MnPtNi4 [Cmmm], +0.75% uniaxial strain along [100] | HSE12s | density of states within about 0.2 eV of the Fermi energy 0.236 states/eV per atom | spin polarization near the Fermi level -27.36 % | largest atomic spin magnetic moment 4.463 μ_B | ΔE vs. the undeformed cell 0.231 meV/atom | tension-positive uniaxial stress 0.778 GPa
Bi2SnO5 [Cmc21] | PBEsol | heat of formation -1.35 eV atom⁻¹